Simulation summary

1. Pd2Y5Te in I4/mcm: r2SCAN 4d orbital population per Y atom (occupied states) 2.0, occupied Y 4d band centre relative to EF -1.87 eV, 4d orbital population per Pd atom (occupied states) 9.2, occupied Pd 4d band centre relative to EF -3.56 eV, 5s orbital population per Te atom (occupied states) 1.6, occupied Te 5s band centre relative to EF -12.67 eV
2. InSr5Si2 in I4/mcm: r2SCAN 5s orbital population per In atom (occupied states) 1.7, occupied In 5s band centre relative to EF -5.03 eV, 5p orbital population per In atom (occupied states) 3.4, occupied In 5p band centre relative to EF -0.80 eV, 3p orbital population per Si atom (occupied states) 4.0, occupied Si 3p band centre relative to EF -1.46 eV
3. Ta2K2O3F6 in Pnma: r2SCAN 3p orbital population per K atom (occupied states) 6.0, occupied K 3p band center relative to the valence band maximum -10.34 eV, 5d orbital population per Ta atom (occupied states) 2.2, occupied Ta 5d band center relative to the valence band maximum -3.65 eV, 2p orbital population per O atom (occupied states) 4.9, occupied O 2p band center relative to the valence band maximum -1.92 eV
4. Al5Ta3 in Cmmm: r2SCAN 5d orbital population per Ta atom (occupied states) 4.3, occupied Ta 5d band centre relative to EF -2.54 eV, 3p orbital population per Al atom (occupied states) 2.1, occupied Al 3p band centre relative to EF -4.12 eV
5. CaRhAg in Imma: r2SCAN 4d orbital population per Rh atom (occupied states) 8.7, occupied Rh 4d band centre relative to EF -1.83 eV, 4d orbital population per Ag atom (occupied states) 9.8, occupied Ag 4d band centre relative to EF -5.19 eV
6. Pd4TiZrHfAs4 in Pm: r2SCAN 4d orbital population per Pd atom (occupied states) 9.2, occupied Pd 4d band centre relative to EF -3.74 eV, 4s orbital population per As atom (occupied states) 1.6, occupied As 4s band centre relative to EF -12.08 eV, 4p orbital population per As atom (occupied states) 3.7, occupied As 4p band centre relative to EF -4.15 eV
7. Zn2La3As6 in C2/m: r2SCAN 5d orbital population per La atom (occupied states) 2.0, 4f orbital population per La atom (occupied states) 0.2, occupied La 4f band centre relative to EF -1.87 eV, 3d orbital population per Zn atom (occupied states) 10, occupied Zn 3d band centre relative to EF -7.67 eV, 4s orbital population per As atom (occupied states) 1.6
8. TiZr5N6 in C2/m: r2SCAN 4d orbital population per Zr atom (occupied states) 2.4, occupied Zr 4d band centre relative to EF -4.38 eV, 3d orbital population per Ti atom (occupied states) 2.5, occupied Ti 3d band centre relative to EF -3.35 eV, 2p orbital population per N atom (occupied states) 4.2, occupied N 2p band centre relative to EF -5.32 eV